[DFT-r2SCAN] amorphous Si2N2O with one added Pt atom, q = +1, midgap Fermi level, mean over the most stable site in each supercell (remark: not checked against measurements; a learned potential made the glass; the guest binds to a flaw of the glass in some cells): solution energy relative to bulk Pt = 3.02 eV, E_sol (ref. free Pt atom) = -2.65 eV
[DFT-r2SCAN] TiAl3 [I4/mmm], Br trapped at a vacancy of Ti, Br next to 3 Ti and 9 Al, one Al atom moved from its own site to a site of Ti: q_Bader(Br) = -1.01 e, Bader atomic volume of bromine = 21.3 Å³
[DFT-PBEsol] clean p(2×2)-reconstructed Ge(100) surface with asymmetric dimers, band of the Mo-O stretch of O bonded to Mo (one mode per cell) at the reacting site before the step MoO2Cl* → MoO2* + Cl* (earlier: MoO2Cl2 dissociates at its bond to Cl), 1.3 nm² per periodic cell: mean internuclear distance r of the bonds taking part in the stretch = 1.686 angstrom
[HSE06-D3(BJ)] OH-terminated α-cristobalite SiO2(101) with 4.9 single Si-OH groups per nm², band of the Si-O stretch of OH bonded to Si (mixed with the motion of the slab's own bonds; the lower in wavenumber of 2 such; one mode per cell) at the reacting site before the step O-HfCl3* + H2O2 → O-HfCl2(OOH)* + HCl (earlier: HfCl4 binds at O-H and loses Cl as HCl), 1.6 nm² per periodic cell (remark: not checked against measurements): absolute IR intensity A per cell (E-field perpendicular to the surface) = 29 km/mol
[DFT-r2SCAN] ferroelectric orthorhombic hafnium dioxide, Mg_Hf–C_O complex, charge +4, at a 4-fold site of O, C1 symmetry, local vibrational mode: the 2nd highest of 4 (remark: its lab check passed, but had no case like this): harmonic isotope shift ν(¹³C) − ν(¹²C) for substitution of the defect C atom = -39.2 cm-1
[LAK on r2SCAN geometries] amorphous In-Zn oxide (In:Zn = 1:2), O atom (bonded to 1 In and 3 Zn; 3.18 Å from the defect) at interstitial H (charge +1; as a hydroxyl; nearest metals Zn at 2.3 Å, Zn at 2.5 Å, In at 2.7 Å, In at 2.7 Å and In at 2.7 Å) (remark: such values missed their lab check; a learned potential made the glass): electric quadrupole coupling constant C_Q of the O-17 nucleus = -0.95 MHz
[PBE0-D3(BJ)/SMD//B3LYP-D4 with no outer waters] the aqueous equilibrium [Ba(H2O)9]²⁺ + NO3⁻ ⇌ [Ba(NO3)(H2O)8]⁺ + H2O, ligand, in any protonation state: nitrate (remark: the same calculation in ωB97M-V/SMD missed its lab check; the method's mean absolute error on like measurements is 10.0 log units): log stability constant (log₁₀ K) at 25 °C = 0.9
[ωB97M-V/SMD//B3LYP-D4] SiH(CH3)2-OSiH3 (cluster model of a silylated oxide or low-k film) undergoing Si-O bond cleavage by H3PO4 in water, 3 additional explicit water molecules, 1 M etchant, direct pathway without adduct formation (remark: this method missed its lab check): Gibbs energy change ΔG for forming the prereaction complex from the separated reactants at 25 °C = 25.3 kJ mol⁻¹, Gibbs energy at 25 °C of the activated complex (forming Si···O, breaking Si···O, transfer of 2 H) minus that of the isolated reactants = 88.7 kJ mol⁻¹, product-complex free energy at 25 °C, referenced to the free reactants = 22.3 kJ mol⁻¹
[PBEsol ΔSCF on r2SCAN+rVV10 geometries] clean (111) surface of copper, Cl atom (bonded to 2 Al) of intact adsorbed Al2Cl6, coverage = 1.14/nm2 (remark: its lab check passed, but had no case like this; partly dissociated, with a bond stretched by over 18%; at best metastable, as a reacted form is lower): Cl 2p3/2 core-level binding energy (CLBE, Fermi-level reference, aligned to one measured peak) = 199.97 eV
[binary-encounter-Bethe (BEB) theory on G0W0 levels//ωB97X-D3(BJ)] gaseous tBuSH, name: tert-butanethiol (remark: not checked against measurements): Maxwell-averaged electron ionisation rate coefficient ⟨σv⟩ at T_e = 2 eV = 4.2e-16 m³/s, Maxwell-averaged electron ionisation rate coefficient ⟨σv⟩ at T_e = 3 eV = 3.3e-15 m³/s, Maxwell-averaged electron ionisation rate coefficient ⟨σv⟩ at T_e = 5 eV = 2.2e-14 m³/s, Maxwell-averaged electron ionisation rate coefficient ⟨σv⟩ at T_e = 10 eV = 1.1e-13 m³/s
[DFT-r2SCAN] interstitial H defect near the a-SiO2/β-Ga2O3 interface with (010) orientation, 1.6 Å into the amorphous SiO2 from interface 2, bonded to 1 O at charge +1, bonded to 1 Ga at charge -1, Fermi level at the VBM of β-Ga2O3, against H2 molecules (remark: one site in one model; its depth differs with its charge; not checked against measurements): formation energy (q = -1) = 2.70 eV
[LAK with a full core hole on r2SCAN geometries] non-crystalline In–Ga–Zn oxide with [In]:[Ga]:[Zn] = 1:1:2, O atom (of a hydroxyl; neighbours Zn at 1.94 Å (which has 4 O), Zn at 2.14 Å (5 O), Zn at 2.16 Å (4 O); H at 0.967 Å; 0.97 Å from the defect) at interstitial H (charge +1; as a hydroxyl; nearest metals Zn at 2.5 Å, Zn at 2.6 Å, Zn at 2.6 Å, Zn at 2.9 Å and Zn at 3.0 Å), 1 eV line broadening, absolute energy scale set by the measured peak of ZnO (remark: not checked against measurements; a learned potential made the glass; includes a lasting rearrangement of the glass): peak absorption cross section at the oxygen K edge (1st peak out of 4) = 1.54 Mb, σ_abs at O K-edge peak 2 of 4 = 1.09 Mb, photoabsorption cross-section σ at the 3rd of 4 O K-edge peaks = 0.56 Mb, O K-edge absorption cross section at the 4th of 4 peaks = 0.52 Mb
[rev-vdW-DF2] CH2CHCH2 adsorbed on Al/Cu-terminated θ-CuAl2(101) (remark: the surface itself rearranges): shortest C–Cu bond length between adsorbate and surface = 2.22 angstrom, shortest C–Al bond length between adsorbate and surface = 2.02 angstrom, longest carbon-hydrogen bond length in the adsorbate = 1.10 angstrom, longest carbon-carbon bond length in the adsorbate = 1.48 angstrom
[PBEsol ΔSCF on HSE06 geometries] bilayer of a-SiO2 on top of a-InGaZnO4, Ga atom (bonded to 3 O at 1.80 to 1.83 Å and 1 F at 1.91 Å; bonded to the added F; 5.8 Å into the amorphous InGaZnO4 from the interface) at an O vacancy with added F (charge +1; 6.4 Å into the amorphous InGaZnO4 from the interface) in a stack (remark: atoms' shifts narrowly missed their lab check; one small model of the interface): Ga 2p core-level shift with respect to the mean binding energy in the interior of a-InGaZnO4 without the defect = 0.54 eV, Ga 2p initial-state shift with respect to the average binding energy in the interior of the amorphous InGaZnO4 without the defect = 0.47 eV, final-state shift ΔE_FS(Ga 2p) vs. the mean line inside a-InGaZnO4 without the defect = 0.07 eV
[ωB97M-V/C-PCM//B3LYP-D4] reaction of HOCl with Si(GeH3)4 in water to give HCl and Si(GeH3)3(OGeH3), in pure water, 1 M undissociated molecules, continuum solvation only (remark: checked against only a few measurements): ΔG at 25 °C = -314.7 kJ mol⁻¹
[PBEsol on r2SCAN geometries] molybdenum monophosphide (MoP) [P-6m2], Ga_P defect, chemical-potential range limited by precipitation of the pure elements or by vacancies forming spontaneously, without other compounds as competing phases (remark: not checked against measurements): defect formation energy of dissolved Ga, Mo-rich chemical potentials, bulk Ga reference = 0.07 eV, defect formation energy of dissolved Ga, P-rich chemical potentials, bulk Ga reference = 1.59 eV
[rev-vdW-DF2] bare tetragonal SrTiO3(001), TiO2-ended, ordered monolayer of the phosphonic acid C18H39O3P (R-PO(OH)2 → RPO3H* + H*, R = octadecyl, H* on a surface anion), molecules packed at 2.2 per nm², 2 to a cell (remark: this kind of calculation missed its lab check; such tilts were far too large): average tail tilt angle from the surface normal = 66.5 °
[LAK on r2SCAN geometries] a-In-Ga-O (cation ratio In:Ga = 1:2), Ga atom (neighbours O at 1.77, 1.78 and 1.78 Å; nearest metal Ga at 2.88 Å; 2.45 Å from the defect) at an O vacancy (charge +2; the missing O was bonded to 3 Ga; nearest metals Ga at 2.1 Å, Ga at 2.4 Å, Ga at 2.5 Å, In at 3.2 Å and Ga at 3.3 Å) (remark: such values missed their lab check; a learned potential made the glass): ⁷¹Ga NMR quadrupolar coupling parameter C_Q = 64.6 MHz, quadrupole asymmetry parameter η = 0.08
[DFT-r2SCAN] interstitial H atom near the interface of Al2O3 with Al0.25Ga0.75N(0001), 4.8 Å from interface 1 into the amorphous Al2O3 layer, Ga-polar Al0.25Ga0.75N(0001) in contact with a-Al2O3, +1 charge state bonded to 1 O, -1 charge state bonded to 1 Al (remark: one site in one model; shallow levels aren't counted): stable charge state at the VBM of Al0.25Ga0.75N = 1 e, lowest-energy charge state with the Fermi level at the Al0.25Ga0.75N CBM = -1 e
[HSE06 on r2SCAN geometries] a-Ga-Zn-O (cation ratio Ga:Zn = 2:1), Ga atom (bonded to 4 O; 3.14 Å from the defect) at interstitial H (charge -1; as a hydroxyl; nearest metals Zn at 2.3 Å, Ga at 2.5 Å, Ga at 3.1 Å, Zn at 3.4 Å and Ga at 3.4 Å) (remark: such values missed their lab check; a learned potential made the glass; metals trap two of the electrons): ⁷¹Ga NMR quadrupolar coupling parameter C_Q = -19.7 MHz
[LAK on r2SCAN geometries] MgZnO2 (Pmc21) with Ge on 3.12% of the Mg sites (6.6×10²⁰ cm⁻³), ordered alloy, periodic array of neutral dopants, at the undoped r2SCAN lattice, no spin-orbit coupling (remark: not checked against measurements): valence band edge shift due to doping (lowest split component) = -0.188 eV, spectral weight of the lowest sublevel of the split valence band edge = 14 %, ΔE on doping of the 2nd-lowest split VBM level = 0.006 eV, share of the valence-band-edge spectral weight in the second-lowest split level = 68 %, shift upon doping of the third-lowest split VB-edge level = 0.285 eV, spectral weight of the third-lowest level of the split top of the valence band = 9 %
[DFT-r2SCAN] a-Ga-Zn-O (cation ratio Ga:Zn = 1:2), Zn atom (bonded to 4 O; 3.80 Å from the defect) at an O vacancy (charge +2; the missing O was bonded to 1 Ga and 2 Zn; nearest metals Zn at 2.0 Å, Ga at 2.0 Å, Zn at 2.2 Å, Ga at 3.2 Å and Zn at 3.2 Å) (remark: not checked against measurements; a learned potential made the glass; includes a lasting rearrangement of the glass; without the cell's charged background, about 0.2 eV higher per unit of positive charge; with the core hole its sign may differ): initial-state contribution to the Zn 1s binding energy shift from the average over Zn atoms in the defect-free film = -0.23 eV, Zn 1s binding energy shift in the initial-state approximation, relative to the same atom without the defect = 0.03 eV
[r2SCAN on HSE06 geometries] α-aluminium oxide, Si_Al–Ga_Al complex, charge 0, spin 1/2, about C3 symmetry, nucleus: O with 4 Al at 1.86 to 2.00 Å, 3.09 Å from the atom with the most spin, mean of 3 alike (remark: this charge is never the stable one): e²qQ/h for ¹⁷O = 2.17 MHz, site spin magnetisation (Voronoi-cell integration) = 0.007 electrons
[r2SCAN+rVV10] Sb_3 on NH-terminated TiN(111), NH filling every site of the next N layer, putative global minimum, unreacted with the surface (remark: this method missed its lab check; a lower flat form between the capping groups may have been missed; an idealized termination): average binding energy per atom of the supported cluster, free-atom reference (positive = bound) = 2.09 eV